{"compound": "amorphous phase of InGaZnO4 (3 K/ps quench)", "system": "O atom (bonded to 2 In and 2 Ga; 2.71 Å from the defect) at interstitial H (charge -1; as H on metal; nearest metals In at 1.8 Å, Ga at 2.1 Å, Ga at 2.6 Å, Ga at 2.8 Å and Ga at 2.8 Å)", "method": "r²SCAN", "remark": "such values missed their lab check; a learned potential made the glass; usually not the lowest form at this charge; includes a lasting rearrangement of the glass", "¹⁷O C_Q [MHz]": -4.28, "electric-field-gradient (EFG) asymmetry η": 0.79}
{"compound": "a-InGaZnO (In:Ga:Zn = 1:3:2)", "system": "Ga atom (bonded to 4 O; 3.60 Å from the defect) at interstitial H (charge -1; as H on metal; nearest metals Zn at 1.7 Å, Zn at 2.1 Å, Ga at 2.5 Å, In at 3.2 Å and Zn at 3.4 Å)", "method": "r²SCAN", "remark": "such values missed their lab check; a learned potential made the glass; usually not the lowest form at this charge", "⁷¹Ga quadrupole coupling C_Q (eQV_zz/h) [MHz]": -22.7, "electric-field-gradient (EFG) asymmetry η": 0.55}
{"compound": "clean bixbyite Y2O3(111)", "system": "reaction Y* + 3 HCl(g) + pyridine(g) → Y vacancy holding 3 H + YCl3(py)(g) (py = pyridine) at a top Y atom (originally bonded to 5 O), lateral cell area of 1.94 nm²", "method": "r2SCAN+rVV10", "remark": "not checked against measurements", "total reaction energy per atom removed [eV]": -1.86}
{"compound": "free-standing (101) slab of polar orthorhombic (Pca21) HfO2 with 8 cation layers", "system": "polar c axis, coverage of 1 HCl per 36 Å² on each face", "method": "r2SCAN+rVV10", "remark": "not checked against measurements", "bulk energy of the parent phase with respect to monoclinic P21/c bulk [meV per cation]": 44.8}
{"compound": "gas-phase ion-pair dissociation e⁻ + WH2 → WH⁺ + H⁻ + e⁻", "method": "B2GP-PLYP-D3(BJ)//ωB97X-D3(BJ)", "remark": "not checked against measurements", "Eth (thermochemical, 0 K) [eV]": 10.22}
{"compound": "bare Si(001)-(2×1) surface, biaxial strain +1.5%", "system": "reaction In (adatom) + Si (top layer) → In (top layer) + Si (adatom) (incorporation of an adatom), 2.44 nm² slab cell", "method": "rev-vdW-DF2//r2SCAN+rVV10", "remark": "not checked against measurements; includes a change in the dimers' buckling and spins", "E_incorp (negative if energetically favourable) [eV]": 0.66}
{"compound": "pristine Ta(110)", "system": "ordered monolayer of the phosphonic acid C12H27O3P (R-PO(OH)2 → RPO3H* + ½ H2, R = dodecyl), packing density 5.21 molecules/nm², 2 per supercell", "method": "rev-vdW-DF2", "remark": "not checked against measurements", "energy change per molecule on reaction of the gas with the uncoated surface (negative if energy is released) [eV]": -3.80, "SAM formation energy per area vs the unfunctionalized surface and gas-phase precursor (favorable when negative) [eV/nm²]": -19.8, "surface work function prior to functionalisation [eV]": 5.07}
{"compound": "a free-standing (011) film of 8 cation layers cut from monoclinic (P21/c) ZrO2", "system": "with 1 × (O replaced by 2 Cl) on each face per 38 Å² cell", "method": "r2SCAN on r2SCAN+rVV10 geometries", "remark": "not checked against measurements", "surface formation energy (mean of both faces, relative to the crystal and free HCl and H2O at 0 K) [J m⁻²]": 0.47, "total energy referenced to the monoclinic (P21/c) bulk crystal and isolated HCl and H2O at T = 0 K [meV per cation]": 139.7, "E_sub per substitution of 2 Cl for one O on the pristine slab, using HCl and producing H2O (negative when energetically favoured) [eV]": -2.645, "size of the vacuum-level shift from one face to the other [eV]": 0.00}
{"compound": "amorphous InZnO_x (In/Zn = 1/3)", "system": "O atom (neighbours Zn at 1.85 Å (which has 4 O), Zn at 1.86 Å (4 O), In at 2.02 Å (6 O); 3.45 Å from the defect) at an O vacancy (charge +2; the missing O was bonded to 4 Zn; nearest metals Zn at 2.4 Å, Zn at 2.5 Å, Zn at 2.6 Å, Zn at 2.6 Å and Zn at 3.3 Å)", "method": "LAK ΔSCF on r2SCAN geometries", "remark": "not checked against measurements; a learned potential made the glass; includes a lasting rearrangement of the glass; without the cell's charged background, about 0.2 eV higher per unit of positive charge", "O 1s binding energy relative to the average for oxygen in the defect-free film [eV]": -0.59}
{"compound": "a-InGaZnO (In:Ga:Zn = 2:1:3)", "system": "In atom (neighbours O at 2.04, 2.06, 2.07 and 2.08 Å; nearest metal In at 3.31 Å; 2.78 Å from the defect) at an O vacancy (charge +1; the missing O was bonded to 2 In, 1 Ga and 1 Zn; nearest metals In at 1.9 Å, Zn at 2.2 Å, Ga at 2.3 Å, In at 2.8 Å and Zn at 3.7 Å)", "method": "LAK on r2SCAN geometries", "remark": "a learned potential made the glass; this form is never the stable one in HSE06", "s contribution to the local spin moment in the PAW sphere [electrons]": 0.001, "p-projected spin density integrated over the atomic PAW sphere [electrons]": -0.002, "d component of the site-projected spin magnetisation (PAW sphere) [electrons]": 0.002}
{"compound": "isolated neutral Zn–I atom pair", "system": "lowest state found, referenced to the free atoms", "method": "scalar-relativistic Hartree-Fock", "remark": "not checked against measurements", "interatomic potential at 0.3 Å [eV]": 9613.6, "interatomic potential at 0.35 Å [eV]": 6474.0, "interatomic potential at 0.4 Å [eV]": 4565.4, "interatomic potential at 0.45 Å [eV]": 3227.0, "interatomic potential at 0.5 Å [eV]": 2305.2, "interatomic potential at 0.6 Å [eV]": 1272.9}
{"compound": "a 6-atom Ta cluster on bare Si(100), with buckled dimers (p(2×2))", "system": "lowest heaped or upright form", "method": "r2SCAN+rVV10", "remark": "an atom lies within the surface", "minimum intra-cluster Ta-Ta bond length [Å]": 2.61, "minimum distance to surface Si atoms [Å]": 2.52, "net spin magnetisation of the cluster by Hirshfeld partitioning [Bohr magnetons]": 0.3, "adhesion energy from a single-point free-cluster reference at the supported geometry (positive if bound) [eV]": 19.80}
{"compound": "dissociation of adsorbed CH3C(CH2)(CH3)N into CH3C(CH2)CH3* and N* on Si-terminated t-WSi2(112) (tetragonal)", "method": "harmonic transition-state theory on RPBE//rev-vdW-DF2", "lg(k_fwd/s⁻¹) at 200 °C": 9.5, "lg(k_fwd/s⁻¹) at 300 °C": 10.3, "lg(k_fwd/s⁻¹) at 400 °C": 10.9, "log₁₀(k_−1/s⁻¹), reverse step, per site with θ = 1 for each reacting adsorbate, T = 300 °C": 9.4}
{"compound": "HCl adsorbed on graphite(0001)", "system": "molecular adsorption, coverage 0.77 nm⁻²", "method": "rev-vdW-DF2//r2SCAN+rVV10", "remark": "not checked against measurements", "adsorption energy (negative if bound) [eV]": -0.16}
{"compound": "4H-CSi", "system": "substitutional P on the Si site, 4H, Si(k) site, q = +1, defect concentration 1×10²⁰ cm⁻³, free-carrier scattering neglected", "method": "r2SCAN + T-matrix and Boltzmann transport", "remark": "this method missed its lab check on dopants that give free carriers; the defect's scattering is probably a little low", "300 K lattice thermal conductivity k⊥c [W/m-K]": 442, "κL ∥ c at 300 K [W/m-K]": 357}
{"compound": "Ru(0001), with a quarter layer of O in hcp hollows (2×2)", "system": "Cl atom (in Cl3Hf; bonded to Hf, and to Ru of the surface; one of 2 alike) of the adsorbed product of the step HfCl4 → HfCl3* + Cl*, coverage 0.99 per nm²", "method": "r2SCAN+rVV10", "remark": "the product may have lower forms", "Cl-Hf bond distance [Å]": 2.51, "Cl–Ru(surf) bond length [Å]": 2.48, "height above the topmost non-hydrogen atom of the adsorbate-free surface [Å]": 1.3}